HSE06 gives CaZn3Ta4N4O8 (P-42m, #111) (remark: doubtful: the cell and its end members may not have kept one structure) a mixing enthalpy with respect to I4/mcm CaTaNO2 and I4/mcm ZnTaNO2 of 3.138 meV per atom.